DFT results

Ni₃Au₂CuSn₆ (space group P3̄1m), neutral Au interstitial, 36-atom cell, from the pure elements by DFT (PBEsol) → formation enthalpy 0.03 eV
RbLiWO₄ (space group I4̄) by HSE06 hybrid DFT → theoretical widest band gap in the vicinity of the Fermi level 6.511 eV, theoretical energy gap between occupied and unoccupied states 6.511 eV
Co₄ZnAl₅ (space group P4/mmm), (110) facet, 6.0 Å film by DFT (PBEsol) → WF 4.79 eV
PdAu₂In (space group I4̄m2), (100) facet, 10.3 Å film by r2SCAN meta-GGA → average nearest-neighbor distance 2.838 Å, film thickness measured between the outermost atomic centers 8.559 Å, minimum nearest-neighbour distance 2.774 Å